beta-Si3N4 (P63/m), Pt on Si's site, in its lowest form at each charge | HSE06 (remark: not checked against measurements) | transition level ε(1+/0) measured from the VBM: 0.83 eV | rate of change with pressure of E$_{T}$ − E$_{V}$ for the (+1/0) level: 0 meV/GPa | linear pressure coefficient of E$_{CBM}$ − ε(+1/0): 14 meV/GPa
baddeleyite-type HfO$_{2}$, Sn-for-Hf substitution (SnHf) | G₀W₀@r2SCAN + r2SCAN relaxation energies (remark: the host's gap may be too narrow; the carriers probably lie mostly on the host's atoms; not converged with the cell's size; not checked against measurements) | transition level ε(0/2-) measured from the VBM: 4.58 eV
monoclinic Ga$_{2}$O$_{3}$, K interstitial (K$_{\mathrm{i}}$) | r2SCAN with HSE06 band edges + a hydrogenic model with r2SCAN's band mass (remark: a lower state may be missing; the host's gap may be too narrow) | transition level ε(1+/0) measured from the VBM: 4.17 eV | transition level ε(1+/0) measured down from the CBM: 0.03 eV
HfZrO4 (P-1), La on Zr's site, an ordered alloy | HSE06 (remark: less sure for a partly filled d or f shell; the host's gap may be too narrow; not checked against measurements) | transition level ε(1+/1-) measured from the VBM: 0.90 eV | transition level ε(1+/1-) measured down from the CBM: 4.55 eV